{"compound": "tetragonal PdHg (110) on top of tetragonal AlGaAs₂ (100) [zincblende (110)]", "method": "r²SCAN+rVV10", "remark": "this method failed a lab check: work of separation", "work of separation per unit area [J/m²]": 1.24}
{"compound": "film of cubic YNiBi (110) on antifluorite Mg₂Si (110)", "method": "r²SCAN+rVV10 with HSE06 band edges", "VBM of the film relative to the substrate [eV]": 0.60, "CBM of the film relative to the substrate [eV]": 0.28}
{"compound": "B2 HoRh (111)/tetragonal BaHfN₂ (001) stack", "method": "r²SCAN+rVV10 with HSE06 band edges", "remark": "this method failed a lab check: a barrier's change between two metals on one substrate; 4f levels left out", "n-type Schottky barrier height [eV]": 0.66, "p-type Schottky barrier height [eV]": 1.48}
{"compound": "largely disordered Ni₃Zr gate on a-HfO₂, interfacial oxygen 7 nm⁻²", "method": "DFT (r2SCAN)", "remark": "a learned potential made the glass", "workfunction of the detached gate metal [eV]": 4.195}
{"compound": "PbTiO3/LaAl0.5Lu0.5O3 on SrTiO3(001)", "method": "a dielectric-dependent hybrid + spin-orbit coupling", "VBM of the first layer relative to the second layer [eV]": 1.018, "theoretical Eg(first layer) [eV]": 2.410, "theoretical Eg(second layer) [eV]": 6.658}
{"compound": "film of cubic AlAs (110) on cubic BAs (110)", "method": "r²SCAN+rVV10 with HSE06 band edges", "VBM of the film relative to the substrate [eV]": -0.91, "CBM of the film relative to the substrate [eV]": -0.68}
{"compound": "fcc Cu (111) on top of orthorhombic Sb₂S₃ (100)", "method": "r²SCAN+rVV10", "shortest distance across the interface [Å]": 2.20, "interface dipole potential [eV]": 0.42}
{"compound": "film of tetragonal NbO₂ (100) on hexagonal Sc₂O₂S (0001)", "method": "r²SCAN+rVV10 with HSE06 band edges", "VBM of the film relative to the substrate [eV]": 1.29, "CBM of the film relative to the substrate [eV]": -0.43}